First-principles data

CuNa$_{2}$Sb (#63) | hybrid DFT (HSE06) | calculated E$_{g}$ (direct) 1.26 eV
VCuNaF$_{6}$ (#7) | DFT (r2SCAN) | V/N 13 Å3/atom
NbTiTe$_{4}$ (#156) | r²SCAN+rVV10 | E$_{form}$ -0.7 eV per atom
CuNa$_{2}$As (#63) | DFT (PBE) | mass density 3.58 g/cm^3 | decomposition energy ΔE$_{d}$ (compound minus competing phases) -32 meV atom⁻¹ | energy of cohesion 2.54 eV per atom
cesium telluride (#62) | DFT (PBE) | V/N 55 Å3/atom
cubic AlLiK$_{2}$F$_{6}$ | DFT (r2SCAN) | mass density 3.15 g/cm^3 | decomposition energy ΔE$_{d}$ (compound minus competing phases) -42 meV atom⁻¹ | energy of cohesion 4.71 eV per atom; vs experiment: AlLiK2F6 (high-temperature form, P3m1): density = 2.998 g/cm³ (single crystal, X-ray density, X-ray diffraction)
PtCs$_{2}$As$_{2}$ (#63) | hybrid DFT (HSE06) | calculated band gap 1.5 eV
Hg$_{3}$Eu (#194) | DFT (r2SCAN) | mass density 11.85 g/cm^3 | decomposition energy ΔE$_{d}$ (compound minus competing phases) 47 meV atom⁻¹ | energy of cohesion 1.32 eV per atom | density of states at the Fermi level 0.49 per eV per atom
Al2O3 (Pbcn) | hybrid DFT (HSE06) | magnetization M 0.0 μB/atom
Fe$_{3}$Mn$_{3}$Si$_{2}$P (#189) | DFT (r2SCAN) | E$_{form}$ -0.4 eV per atom
PbRh$_{2}$Li$_{4}$Ge (#122) | DFT (PBE) | mass density 7.17 g/cm^3 | decomposition energy ΔE$_{d}$ (compound minus competing phases) 79 meV atom⁻¹ | energy of cohesion 3.48 eV per atom | density of states at the Fermi level 0.45 per eV per atom
BiSF (#198) | DFT (PBE) | mass density 6.67 g/cm^3 | decomposition energy ΔE$_{d}$ (compound minus competing phases) 38 meV atom⁻¹ | energy of cohesion 3.49 eV per atom
FeCs$_{2}$F$_{7}$ (#139) | r²SCAN+U | mass density 4.19 g/cm^3 | decomposition energy ΔE$_{d}$ (compound minus competing phases) 51 meV atom⁻¹
BeCO3 (P42/mnm) | hybrid DFT (HSE06) | calculated E$_{g}$ (direct) 7.68 eV
Tl$_{3}$Na (#139) | DFT (r2SCAN) | magnetization M 0.0 μB/atom
SnSc$_{5}$S$_{4}$ (#166) | DFT (PBE) | shear modulus G 41 GPa | Young's modulus E 107 GPa
α-Fe2O3 (R-3c) | r²SCAN+rVV10 | site magnetic moment (max.) 3.69 μ_B | magnetization 0.00 T | FM stabilisation energy against the most favourable competing order -408 meV per magnetic atom; vs experiment: ordered moment = 4.9 μB (α, for Fe), saturation magnetisation = 0.003 T (α, 298 K, canted antiferromagnet, weak moment)
NiMgLa$_{2}$O$_{6}$ (#12) | r²SCAN+U | E$_{form}$ -2.8 eV per atom
SnGa$_{2}$Si$_{2}$Te$_{3}$ (#160) | r²SCAN+rVV10 | V/N 29 Å3/atom
Cr$_{2}$Si$_{5}$O$_{12}$ (#21) | r²SCAN+U | magnetization M 0.0 μB/atom
CoCs$_{4}$Se$_{2}$I$_{2}$ (#71) | r²SCAN+rVV10 | site magnetic moment (max.) 2.16 μ_B | magnetization 0.00 T | FM stabilisation energy against the most favourable competing order -121 meV per magnetic atom
MnBaSi$_{2}$O$_{6}$ (#87) | r²SCAN+U | E$_{form}$ -3.0 eV per atom
Pd$_{2}$Hf$_{3}$Si$_{3}$ (#63) | DFT (PBE) | E$_{form}$ -0.9 eV per atom
NbSmNaKO$_{5}$ (#129) | hybrid DFT (HSE06) (remark: 4f levels left out) | calculated E$_{g}$ (direct) 4.97 eV
C$_{6}$H$_{3}$N$_{2}$Br$_{5}$ (#1), spin-paired calculation | r²SCAN+D4 | E$_{form}$ 0.2 eV per atom
cesium thorate (#193) | hybrid DFT (HSE06) | calculated E$_{g}$ (direct) 4.01 eV
CoY$_{2}$Ge$_{2}$ (#12) | DFT (r2SCAN) | site magnetic moment (max.) 1.20 μ_B | magnetization 0.06 T | Fermi-level spin polarization magnitude 59 % | FM stabilisation energy against the most favourable competing order 5 meV per magnetic atom
uranyl metaborate (#15) | r²SCAN+U | calculated band gap 3.2 eV
AlZnV$_{4}$Nb$_{2}$ (#47) | DFT (r2SCAN) | site magnetic moment (max.) 1.47 μ_B | magnetization 0.00 T | Fermi-level spin polarization magnitude 0.0 % | FM stabilisation energy against the most favourable competing order -54 meV per magnetic atom
aluminum vanadate (#82) | DFT (r2SCAN) | mass density 1.92 g/cm^3 | decomposition energy ΔE$_{d}$ (compound minus competing phases) 39 meV atom⁻¹ | energy of cohesion 6.08 eV per atom
ordered Rb$_{1.5}$K$_{0.5}$O (#160) | hybrid DFT (HSE06) | calculated E$_{g}$ (direct) 2.99 eV | mass density 3.64 g/cm^3 | decomposition energy ΔE$_{d}$ (compound minus competing phases) 6 meV atom⁻¹
manganese diboride (#191), spin-paired calculation | DFT (r2SCAN) | E$_{form}$ 0.0 eV per atom; vs experiment: MnB2 (P6/mmm): formation enthalpy = -94.14 kJ/mol, or -0.3252 eV/atom (298 K)